DFT results

Q: What does SOGGA give for rhombohedral BaCrF6 (R-3m, no. 166) (magnetic moments reversed on every other (10-11) plane)?
A: The maximum local spin moment is 1.905 μB.

Q: What does LDA give for Tl2FeSe2 (Ibam) (remark: not the ground state)?
A: The maximum local spin moment is 2.927 μB.

Task: estimate the CAM-B3LYP result for rhombohedral CoGaB2O6 (R-3, no. 148) (FM).
Answer: maximum local spin moment 3.230 μB

Experimentally, CuSO4 (Pnma) has an ordered moment of 0.83 μB (for Cu, 4.2 K).
Q: What does HSE give for tetragonal CuSO4 (I-4, no. 82)?
A: The maximum local spin moment is 0.782 μB.